{"compound": "BaNa2S2", "space_group": "No. 164", "method": "HSE06@PBE", "theoretical smallest valence-to-conduction band gap at the same k-point [eV]": 4.028}
{"compound": "WSTe", "space_group": "R3m", "method": "r²SCAN+rVV10", "theoretical smallest valence-to-conduction band gap at the same k-point [eV]": 1.575}
{"compound": "tetragonal BaO2", "space_group": "No. 139", "system": "biaxially strained by -0.8% in the (100) plane", "method": "GGA-PBE", "theoretical smallest valence-to-conduction band gap at the same k-point [eV]": 2.256}
{"compound": "Ta3VO10", "space_group": "No. 6", "method": "DFT-LDA", "theoretical smallest valence-to-conduction band gap at the same k-point [eV]": 2.144}
{"compound": "PbHg4S5", "space_group": "No. 44", "system": "biaxially strained by +2% in the (100) plane", "method": "GGA-PBE", "theoretical smallest valence-to-conduction band gap at the same k-point [eV]": 0.810}
{"compound": "PbBr2", "system": "ultrathin sheet, under an in-plane biaxial strain of +1.2%", "method": "revPBE", "theoretical smallest valence-to-conduction band gap at the same k-point [eV]": 3.305}
{"compound": "SnS2", "system": "sheet, +3% biaxial strain in its plane", "method": "HSE06@PBE", "theoretical smallest valence-to-conduction band gap at the same k-point [eV]": 2.670}
{"compound": "Ca2Bi2Se5", "space_group": "No. 164", "method": "HSE", "theoretical smallest valence-to-conduction band gap at the same k-point [eV]": 1.380}